[WC] HfCoNiSi2 [I-4m2, No. 119], (100) facet, 7.4 Å slab: electronic density of states near the Fermi level (within about 0.2 eV) = 0.750 states/eV per atom
[PBE+D3(BJ)] rocksalt calcium telluride [Fm-3m, No. 225], (110) facet, 6.7 Å slab (remark: doubtful: it includes the strain energy of another functional's geometry): specific surface energy = 0.93 J/m²
[GGA-PBE] CoAuIn2Al2 [R-3m], (11-20) surface, 4.2 Å film: average nearest-neighbour interatomic distance = 2.556 Å, separation of the film's two opposite outermost atomic planes = 2.752 Å, shortest interatomic distance = 2.326 Å
[GGA-PBE] tetragonal silver thiogallate, (110) facet, 8.0 Å slab: ionization potential (IP) = 5.95 eV
[SevenNet-0 (machine-learned potential)] HfNi3 [P63/mmc, No. 194], (0001) facet, 8.6 Å slab: specific surface energy = 1.73 J/m²
[GGA-PBE] C15 HfFe2, substitutional Mn impurity at the Fe site (Mn_Fe), 6.25% Mn doping: electronic density of states near the Fermi level (within about 0.4 eV) = 0.841 states/eV per atom, spin polarization ratio near the Fermi energy = -1.36 %, total magnetic moment per cell = 24.59 μB, largest local spin magnetic moment μ_spin = 1.866 μB
[GGA-PBEsol] famatinite (Cu3SbS4), substitutional Pd impurity at the Cu site (Pd_Cu) (site 1 of 2), site fraction 1/12: electronic density of states near the Fermi level (within about 0.4 eV) = 0.399 states/eV per atom
[GGA-PBEsol] Fe2Co3Ni3 [P4mm], Pt substituting for Co (next to 4 Co, 4 Fe and 4 Ni), 8.33% Pt: lattice constant a = 3.505 Å, lattice constant c = 6.991 Å, doped-site bond distance d_avg, averaged over the 12 nearest neighbours = 2.530 Å, per-atom volume change ΔV/V0 = 1.713 %
[r²SCAN] Ga2AsSb [P3m1], (11-20) surface, 8.4 Å film: average nearest-neighbour interatomic distance = 2.479 Å, separation of the film's two opposite outermost atomic planes = 7.094 Å, shortest interatomic distance = 2.404 Å
[r²SCAN] BaAl4 [I4/mmm, No. 139], (100) facet, 9.1 Å slab: WF = 3.52 eV
[rev-vdW-DF2] orthorhombic germanium monosulfide, two-dimensional (2D) nanosheet, 1L: cleavage energy Ecl = 0.50 J/m²
[MACE-MPA-0+D3(BJ) (machine-learned potential)] In4GaPAs4 [Imm2, No. 44]: volume per atom = 26.9 Å3/atom
[MACE-MPA-0 (machine-learned potential)] Zn3CdSSeTe2 [Pmm2, No. 25]: transverse wave speed cT in a polycrystalline solid = 1.968 km/s, Debye temperature ΘD from the average sound velocity = 217.8 K
[PBE+D3(BJ)] W2MoS6 [Cm, No. 8], two-dimensional (2D) nanosheet, 2-layer slab (remark: doubtful): electron affinity (EA) = 3.96 eV
[GGA-PBE] In5GaAs6 [Cm, No. 8]: frequency of the lowest Γ-point optical mode (negative values denote imaginary frequencies) = 43.94 cm-1
[HSE06@PBE] aluminum oxide [R-3, No. 148], substitutional In impurity at the Al site (In_Al) (site 1 of 3), site fraction 1/16: calculated maximum bandgap in the neighbourhood of the Fermi energy = 7.165 eV, calculated HOMO-LUMO gap = 7.165 eV; vs experiment: undoped Al2O3 (hR10, R-3c): band gap = 8.7 eV (ceramic, >99% purity)
[r²SCAN] InGaScSb3 [I4mm, No. 107], substitutional Hg impurity at the In site (Hg_In), site fraction 1/5: substitutional energy = 0.60 eV
[GGA-PBE] HfSnW2O10 [Cm, No. 8]: volume per atom = 13.9 Å3/atom
[GGA-PBE] BeTiB [P-6m2, No. 187], (11-20) facet, 6.6 Å slab: WF = 4.14 eV
[r²SCAN] silicon carbide [Ama2, No. 40], (100) facet, 5.7 Å slab: electronic density of states near the Fermi level (within about 0.2 eV) = 0.305 states/eV per atom
[HSE06@PBE] A-lanthana, (10-11) facet, 11.8 Å slab: calculated band gap Eg = 2.16 eV; vs experiment: bulk La2O3 (P-3m1): band gap = 6.0 eV (approximate)
[GGA-PBEsol] WZrSi2 [Pmc21], (010) surface, 5.0 Å film: specific surface energy = 2.09 J/m²
[GGA-PBEsol] Ca12N4AsP3 [Pm]: volume per atom = 20.5 Å3/atom
[r²SCAN] PtNiCuAl3 [P4mm, No. 99]: lattice constant a = 2.987 Å, lattice constant c = 8.759 Å
[DFT-LDA] CuPt-ordered Ga2PAs, (11-20) facet, 8.0 Å slab: ionization potential (IP) = 5.24 eV
[PET-OMat-S+D3(BJ) (machine-learned potential)] ZrSn2S6 [C2/m, No. 12], two-dimensional (2D) nanosheet, 2-layer slab: cleavage energy Ecl = 0.35 J/m²
[GGA-PBEsol] rhodium metal, (111)-oriented slab, ~11 Å thick, outermost Rh replaced by Co: average nearest-neighbour interatomic distance = 2.540 Å, out-of-plane distance between the outermost atoms = 8.383 Å, shortest interatomic distance between a substituted site and the remainder of the film = 2.506 Å
[DFT-LDA] LiCrRu2 [Fm-3m], (110) surface, 4.1 Å film (remark: doubtful: it includes the strain energy of another functional's geometry): specific surface energy = 2.28 J/m²
[PBEsol+D3(BJ)] wurtzite CdTe [P63mc], (10-10) surface, 16.2 Å film (remark: doubtful: it includes the strain energy of another functional's geometry): specific surface energy = 0.42 J/m²
[r²SCAN] SiGe [P-3m1, No. 164], (11-20) facet, slab thickness 9.9 Å, H-passivated: electron affinity (EA) = 3.38 eV
[GGA-PBE] RuPtGeSi [P21], neutral Si vacancy, 32-atom cell: average outward displacement of the defect's nearest neighbors = -0.055 Å, largest displacement magnitude among host-lattice atoms = 0.464 Å
[LAK] Co2TaNb5S12 [P321, No. 150] (remark: doubtful: it includes the strain energy of another functional's geometry): formation energy = -1.09 eV atom⁻¹